low-density a-InGaZnO4 (ρ = 4.75 g/cm³), Zn atom (bonded to 3 O; 3.68 Å from the defect) at interstitial H (charge +1; as a hydroxyl; nearest metals Zn at 2.5 Å, Ga at 2.6 Å, Zn at 2.6 Å, In at 2.6 Å and In at 2.8 Å) | DFT (r2SCAN) (remark: such values missed their lab check; a learned potential made the glass) | quadrupole coupling C_Q of ⁶⁷Zn 51.0 MHz | field-gradient asymmetry η 0.46